Computed values

2H-MoS2 (P63/mmc) with a substitutional Sn_Mo density of 7.7×10²⁰ cm⁻³ (4.17% of the Mo sublattice), bulk van der Waals crystal, ordered neutral dopants, lattice fixed at undoped-host r2SCAN+rVV10 values, mm2 (C2v) site, without spin-orbit coupling
functional: LAK on r²SCAN+rVV10 geometries
remark: not checked against measurements; another form is close in energy, and other methods may prefer it; the valence band edge is ill-defined
computed mean in-gap impurity-band position ⟨E_IB⟩ − E_VBM (minority spin): 0.20 eV
computed lower edge of the spin-down (minority) in-gap impurity band relative to E_V: 0.08 eV
computed E_top − E_VBM of the minority-spin in-gap impurity band: 0.36 eV
minority-spin (↓) in-gap IB filling: 0.0 %
in-gap IB weight on Sn (minority spin, ↓): 3 %
contribution of the atoms neighboring Sn to the minority-spin in-gap impurity band: 7 %